Computed values

| Formula | Space group | System | Method | Remark | Energy released by reactive uptake of O2 in the random-phase approximation [eV per molecule] |
|---|---|---|---|---|---|
| In2Se3 | R3m | reaction: uptake_O2 | the RPA on a reaction (on r²SCAN's orbitals, with some energies from r²SCAN+rVV10) | with the correction of another form of a product | 4.07 |
| In2CuLiTe4 | I-4 | reaction: uptake_O2 | the RPA on a reaction (on r²SCAN's orbitals) | - | 4.89 |
| chalcopyrite InCuSe2 | - | reaction: uptake_O2 | the RPA on a reaction (on r²SCAN's orbitals, with some energies from r²SCAN+rVV10) | with the correction of another form of a product | 3.85 |
| VCuAg2Te4 | P-42m | - | the RPA on a reaction (on r²SCAN's orbitals) | - | 7.19 |
| Ga4Cu3LiS8 | P-4 | reaction: uptake_O2 | the RPA on a reaction (on r²SCAN's orbitals) | - | 4.39 |
| InMg2CuSe4 | Cm | - | the RPA on a reaction (on r²SCAN's orbitals) | - | 7.04 |